First-principles data

ordered Si0.5Ge0.5 (P3m1) by DFT (LDA) → cell volume per atom 21 Å^3/atom
FePtAs (P-62m), -1.2% biaxial strain in the (0001) plane by DFT (PBE) → magnetic moment 0.9 μB per atom
tantalum nitride (I41md), -1% biaxial strain parallel to (110) by DFT (r2SCAN) → out-of-plane strain normal to (110) 0.514 %
Sr3CaMn4O12 (C2) by DFT (r2SCAN) → highest spin magnetic moment among all atomic sites 2.880 Bohr magnetons
TaGe (F-43m) by DFT (PBE) (remark: doubtful: the cell is unstable against strain in DFT) → elastic tensor component C11 96.40 GPa, elastic tensor component C12 83.22 GPa, elastic tensor component C44 -11.74 GPa
protactinium nitride (P63/mmc) by DFT (PBEsol) → bulk modulus 205 GPa
CoAuSn8 (C222) by DFT (PBE) (remark: doubtful: it includes the strain energy of another functional's geometry) → formation energy from the elements 0.0 eV/atom
Ir2PtNiSi4 (Amm2), (010) biaxial strain, ε∥ = -3.6%, ε⊥ = 0 by DFT (PBEsol) → mean nearest-neighbor separation 2.330 Å, minimum first-shell coordination distance d_min of Ir 2.385 Å, first-shell Ir bond distance (max.) 2.467 Å
BaCaTi2O6 (I-42m), +3.6% biaxial strain parallel to (100) by WC → calculated min. direct gap 1.922 eV
ZrPtSe4 (P-3m1) by optB88-vdW → cell volume per atom 24 Å^3/atom
ZnSe (R3m), on the lattice of ZnS by DFT (PBEsol) → effective mass of electrons 0.12 m₀ [lab value: unstrained ZnSe (zincblende, F-43m): electron mass 0.14 m_e (300 K)]
AuNiPdSn (P3m1), +1.2% biaxial strain parallel to (11-20) by DFT (PBEsol) → cell volume per atom 18 Å^3/atom